We ran r2SCAN+SOC on hole carriers in CuPbTm in P6_3mc, No. 186 (remark: The undoped crystal's own electrons and holes change the coefficient by 10 μV/K or more up to 10²⁰ per cm³ at 300 K, up to 10²¹ at 600 K and up to 10²¹ at 900 K, and the second set's often at heavier doping and lower temperature too. Those values, of which some even have their sign reversed, hang on the overlap, and on giving electrons and holes the same relaxation time. r2SCAN can close a real gap. In the DFT code and without spin-orbit coupling, HSE06 gives these bands no gap) and found that its Seebeck coefficient (1e+18 cm⁻³ doping, 300 K) is -14 μV K⁻¹, its Seebeck coefficient (1e+19 cm⁻³ doping, 300 K) is -14 μV K⁻¹, its Seebeck coefficient (1e+20 cm⁻³ doping, 300 K) is -14 μV K⁻¹ and its Seebeck coefficient (1e+21 cm⁻³ doping, 300 K) is 4 μV K⁻¹.